Calculated properties

| compound | space group | system | theory | remark | substitution energy [eV] |
|---|---|---|---|---|---|
| cubic Laves phase MgZn<sub>2</sub> | - | Hf<sub>Mg</sub> defect, substitution level 1/8 | PET-MAD-S 1.6 (machine-learned potential) | - | -0.33 |
| GeSi<sub>5</sub> | P-3m1 | C<sub>Ge</sub> defect, substitution level 1/6 | GGA-PBE | - | 1.12 |
| Ni<sub>2</sub>Zr | Fd-3m | Hf<sub>Zr</sub> defect, substitution level 1/8 | PET-OMAD-S (machine-learned potential) | - | -0.16 |
| BiTaSe4 | P-6m2 | Mg substituting for Bi, under -1.5% of biaxial strain in the (0001) plane, 1 in 4 | rev-vdW-DF2 | doubtful: it includes the strain energy of another functional's geometry | -1.72 |